DFT results

Au4Sb3Sn (Imm2) by r²SCAN -> occupation n_5s per Sb atom 1.9, normalized first moment of the occupied Sb 5s projected density of states about EF -9.35 eV, occupation n_5p per Sb atom 3.4, normalized first moment of the occupied Sb 5p projected density of states about EF -3.51 eV
C6H10O3 (C2/c) by r²SCAN+rVV10 -> occupation n_2p per C atom 2.8, carbon 2p band centre (filled states only, valence band top at zero) -3.96 eV, occupation n_1s per H atom 0.7, hydrogen 1s band centre (filled states only, valence band top at zero) -4.61 eV, occupation n_2p per O atom 4.7, oxygen 2p band centre (filled states only, valence band top at zero) -3.51 eV
Fe8GaNb3 (R3m) by r²SCAN -> occupation n_4d per Nb atom 4.3, normalized first moment of the occupied Nb 4d projected density of states about EF -2.56 eV, occupation n_3d per Fe atom 6.8, normalized first moment of the occupied Fe 3d projected density of states about EF -2.63 eV, occupation n_4s per Ga atom 1.2, normalized first moment of the occupied Ga 4s projected density of states about EF -7.34 eV
Zr2ON2 (P1) by r²SCAN -> occupation n_4d per Zr atom 1.9, zirconium 4d band centre (filled states only, valence band top at zero) -3.18 eV, occupation n_2p per O atom 4.9, oxygen 2p band centre (filled states only, valence band top at zero) -4.01 eV, occupation n_2p per N atom 4.2, nitrogen 2p band centre (filled states only, valence band top at zero) -2.07 eV
C13H8Br2ClNO (P-1) by r²SCAN+rVV10 -> occupation n_2p per N atom 3.5, nitrogen 2p band centre (filled states only, valence band top at zero) -4.30 eV, occupation n_4p per Br atom 5.0, bromine 4p band centre (filled states only, valence band top at zero) -2.55 eV, occupation n_3p per Cl atom 5.1, chlorine 3p band centre (filled states only, valence band top at zero) -3.55 eV
PdPt2Zn8 (Immm) by r²SCAN -> occupation n_4d per Pd atom 9.6, normalized first moment of the occupied Pd 4d projected density of states about EF -3.56 eV, occupation n_5d per Pt atom 9.4, normalized first moment of the occupied Pt 5d projected density of states about EF -3.65 eV, occupation n_3d per Zn atom 10, normalized first moment of the occupied Zn 3d projected density of states about EF -7.62 eV
Mn3Pt12W (P4/mmm) by r²SCAN -> occupation n_5d per W atom 4.8, normalized first moment of the occupied W 5d projected density of states about EF -4.14 eV, occupation n_3d per Mn atom 5.5, normalized first moment of the occupied Mn 3d projected density of states about EF -2.94 eV, occupation n_5d per Pt atom 9.0, normalized first moment of the occupied Pt 5d projected density of states about EF -3.67 eV
PtRh9V2 (P4/mmm) by r²SCAN -> occupation n_3d per V atom 3.7, normalized first moment of the occupied V 3d projected density of states about EF -2.36 eV, occupation n_4d per Rh atom 8.2, normalized first moment of the occupied Rh 4d projected density of states about EF -3.08 eV, occupation n_5d per Pt atom 8.9, normalized first moment of the occupied Pt 5d projected density of states about EF -3.60 eV
BiMnO(AsO4) (P-1) by r²SCAN+U -> occupation n_4s per As atom 0.5, arsenic 4s band centre (filled states only, valence band top at zero) -9.68 eV, occupation n_4p per As atom 1.2, arsenic 4p band centre (filled states only, valence band top at zero) -6.05 eV, occupation n_2p per O atom 5.0, oxygen 2p band centre (filled states only, valence band top at zero) -3.77 eV
Cl6InScV (P-31c) by r²SCAN+U+rVV10 -> occupation n_3d per Sc atom 1.5, occupation n_5s per In atom 1.9, indium 5s band centre (filled states only, valence band top at zero) -2.49 eV, occupation n_5p per In atom 0.7, occupation n_3d per V atom 3.6, vanadium 3d band centre (filled states only, valence band top at zero) -0.90 eV
Ba2(C2O4)2·7H2O (C2/c) by r²SCAN+rVV10 -> occupation n_5p per Ba atom 6.0, barium 5p band centre (filled states only, valence band top at zero) -9.90 eV, occupation n_1s per H atom 0.4, hydrogen 1s band centre (filled states only, valence band top at zero) -6.84 eV, occupation n_2p per C atom 1.9, carbon 2p band centre (filled states only, valence band top at zero) -6.02 eV
FePaSi2 (Pnma) by r²SCAN -> occupation n_6d per Pa atom 3.4, normalized first moment of the occupied Pa 6d projected density of states about EF -3.31 eV, occupation n_5f per Pa atom 1.6, normalized first moment of the occupied Pa 5f projected density of states about EF -1.20 eV, occupation n_3d per Fe atom 7.0, normalized first moment of the occupied Fe 3d projected density of states about EF -1.93 eV
Au4Ga3Sn (Pmm2) by r²SCAN -> occupation n_5s per Sn atom 1.6, normalized first moment of the occupied Sn 5s projected density of states about EF -7.28 eV, occupation n_5p per Sn atom 2.5, normalized first moment of the occupied Sn 5p projected density of states about EF -4.13 eV
F2ORu (Pca2_1) by r²SCAN+rVV10 -> occupation n_4d per Ru atom 5.8, ruthenium 4d band centre (filled states only, valence band top at zero) -3.40 eV, occupation n_2p per O atom 4.8, oxygen 2p band centre (filled states only, valence band top at zero) -5.00 eV, occupation n_2p per F atom 5.5, fluorine 2p band centre (filled states only, valence band top at zero) -4.41 eV
Al3Hf3MnSi2 (P-62m) by r²SCAN -> occupation n_5d per Hf atom 3.2, normalized first moment of the occupied Hf 5d projected density of states about EF -2.87 eV, occupation n_3d per Mn atom 6.1, normalized first moment of the occupied Mn 3d projected density of states about EF -1.90 eV, occupation n_3p per Al atom 2.3, normalized first moment of the occupied Al 3p projected density of states about EF -4.19 eV
F5O2Zr (Cmmm) by r²SCAN+rVV10 -> occupation n_4d per Zr atom 1.4, zirconium 4d band centre (filled states only, valence band top at zero) -2.98 eV, occupation n_2p per O atom 3.4, oxygen 2p band centre (filled states only, valence band top at zero) -6.87 eV, occupation n_2p per F atom 5.5, fluorine 2p band centre (filled states only, valence band top at zero) -1.63 eV
6H-perovskite Ba3BiO9Ru2 by r²SCAN -> occupation n_4d per Ru atom 5.7, ruthenium 4d band centre (filled states only, valence band top at zero) -4.22 eV, occupation n_2p per O atom 5.0, oxygen 2p band centre (filled states only, valence band top at zero) -3.35 eV
LaRh2Y2 (Cmcm) by r²SCAN -> occupation n_5d per La atom 2.2, normalized first moment of the occupied La 5d projected density of states about EF -2.28 eV, occupation n_4f per La atom 0.2, normalized first moment of the occupied La 4f projected density of states about EF -2.21 eV, occupation n_4d per Y atom 1.8, normalized first moment of the occupied Y 4d projected density of states about EF -2.09 eV
PbSb2O6-type MnO6Sb2 by r²SCAN+U -> occupation n_2p per O atom 5.1, oxygen 2p band centre (filled states only, valence band top at zero) -3.18 eV
Gd2Ir2LaMg3Pt (Amm2) by r²SCAN -> occupation n_4f per Gd atom 7.1, normalized first moment of the occupied Gd 4f projected density of states about EF -5.26 eV, occupation n_5d per Ir atom 8.3, normalized first moment of the occupied Ir 5d projected density of states about EF -2.41 eV, occupation n_5d per Pt atom 9.3, normalized first moment of the occupied Pt 5d projected density of states about EF -3.53 eV
Ba3BeZr6Cl18 (R-3c) by r²SCAN+rVV10 -> occupation n_5p per Ba atom 6.0, barium 5p band centre (filled states only, valence band top at zero) -13.98 eV, occupation n_4d per Zr atom 2.8, zirconium 4d band centre (filled states only, valence band top at zero) -2.53 eV, occupation n_3p per Cl atom 5.5, chlorine 3p band centre (filled states only, valence band top at zero) -4.69 eV
Nb4Zn (Fmmm) by r²SCAN -> occupation n_4d per Nb atom 4.3, normalized first moment of the occupied Nb 4d projected density of states about EF -1.76 eV, occupation n_3d per Zn atom 9.9, normalized first moment of the occupied Zn 3d projected density of states about EF -7.34 eV
CdO4U (R-3m) by r²SCAN -> occupation n_4d per Cd atom 10, cadmium 4d band centre (filled states only, valence band top at zero) -6.32 eV, occupation n_6d per U atom 1.6, uranium 6d band centre (filled states only, valence band top at zero) -3.48 eV, occupation n_5f per U atom 2.5, uranium 5f band centre (filled states only, valence band top at zero) -1.60 eV
C12H5N5O2S6 (P-1) by r²SCAN+rVV10 -> occupation n_2p per N atom 3.1, nitrogen 2p band centre (filled states only, valence band top at zero) -5.72 eV, occupation n_3p per S atom 3.5, sulfur 3p band centre (filled states only, valence band top at zero) -5.19 eV